[PBEsol+U] LaGd2SnO (P4/mmm) (remark: not the ground state): density of states within about 0.2 eV of the Fermi level = 0.801 states/eV per atom, spin polarisation near the Fermi level = 18.71 %, largest spin moment on one atom = 7.031 μB
[optB86b-vdW] Ti₆O (P3̄1m), -1% uniaxial strain along [0001]: density of states within about 0.2 eV of the Fermi level = 0.774 states/eV per atom
[DFT-r2SCAN] HfGe2 (I4/mmm): density of states within about 0.2 eV of the Fermi level = 0.687 states/eV per atom, mean Fermi velocity = 5.535 10⁵ m/s, energy relative to the Cmcm structure = 264.9 meV/atom
[MS-B86bl] RuIr₃ (Pm3̄m), on the lattice of FeIr3: density of states within about 0.2 eV of the Fermi level = 0.872 states/eV per atom
[r2SCAN+D3(BJ)] TaTi2S2Se4 (Cm), -1.5% biaxial strain in the (001) plane, other dimensions held: density of states within about 0.2 eV of the Fermi level = 0.397 states/eV per atom, energy relative to the unstrained cell = 5.215 meV/atom, mean in-plane stress, positive in tension = -2.643 GPa
[DFT-HSE06] Pt₂Al₃ (P3̄m1), +2.4% uniaxial strain along [0001]: density of states within about 0.2 eV of the Fermi level = 0.147 states/eV per atom, energy relative to the unstrained cell = 7.170 meV/atom, uniaxial stress, positive in tension = 5.846 GPa
[rev-vdW-DF2] RuIr (P3̄m1), -3% biaxial strain in the (0001) plane (remark: doubtful: the average over energy may be far from the value at the Fermi level itself, and can even change the other way): density of states within about 0.2 eV of the Fermi level = 0.902 states/eV per atom
[r2SCAN+rVV10] PdNb₂S₆ (C2/m): density of states within about 0.2 eV of the Fermi level = 0.141 states/eV per atom
[DFT (LDA)] TiNi2Ga (P4/mmm), +0.8% biaxial strain in the (001) plane: density of states within about 0.2 eV of the Fermi level = 0.832 states/eV per atom, mean Fermi velocity = 2.471 10⁵ m/s
[DFT-PBEsol] Ir₃CuAl₃ (R3m), -3.6% biaxial strain in the (10-10) plane, other dimensions held: density of states within about 0.2 eV of the Fermi level = 0.564 states/eV per atom, energy relative to the unstrained cell = 61.99 meV/atom, mean in-plane stress, positive in tension = -21.72 GPa
[DFT-HSE06] BiAlH₆ (Fm3̄m): density of states within about 0.2 eV of the Fermi level = 0.035 states/eV per atom
[TPSS] VW₂ (I4/mmm), on the lattice of VMn2: density of states within about 0.2 eV of the Fermi level = 0.385 states/eV per atom, mean Fermi velocity = 9.423 10⁵ m/s